ThCr2Si2-type LaCo2Si2, point defect Pt(Co), on 1 of 10 sublattice sites by DFT-r2SCAN → density of states within about 0.4 eV of the Fermi level 0.710 states/eV per atom
Nb2NiSi2 (space group Immm), vanadium-for-Nb substitution, 25% V substitution by DFT-r2SCAN → density of states within about 0.4 eV of the Fermi level 0.375 states/eV per atom
In6N2P3Sb (space group Pm), neutral N vacancy (site 2 of 2), 24-atom cell by DFT-HSE06 → density of states within about 0.4 eV of the Fermi level 0.144 states/eV per atom
CdLaPd (space group P-62m) by DFT-r2SCAN → density of states within about 0.4 eV of the Fermi level 0.621 states/eV per atom
V2Se (space group P4/nmm) by HISS → density of states within about 0.4 eV of the Fermi level 0.516 states/eV per atom
Hf4Ta4MnRu7 (space group P-43m) by DFT-HSE06 → density of states within about 0.4 eV of the Fermi level 0.516 states/eV per atom
Sc3FeSi3 (space group C2/m) by DFT-PBEsol → density of states within about 0.4 eV of the Fermi level 0.657 states/eV per atom
Ba2AgGa3 (space group Fmmm) by DFT-PBEsol → density of states within about 0.4 eV of the Fermi level 0.734 states/eV per atom
SrCd2Ge2 (space group I4/mmm), neutral point defect C(i), supercell size: 25 atoms by r²SCAN+SOC → density of states within about 0.4 eV of the Fermi level 0.307 states/eV per atom
Sn2HgS3 (space group I4/mmm), neutral point defect Sn(S) (next to 4 Hg and 2 Sn), supercell size: 30 atoms by r²SCAN+SOC → density of states within about 0.4 eV of the Fermi level 0.224 states/eV per atom
Y2RuNi3P4 (space group P-4m2) by optB86b-vdW → density of states within about 0.4 eV of the Fermi level 0.454 states/eV per atom
HgSb2 (space group P-3m1) by DFT-r2SCAN → density of states within about 0.4 eV of the Fermi level 0.322 states/eV per atom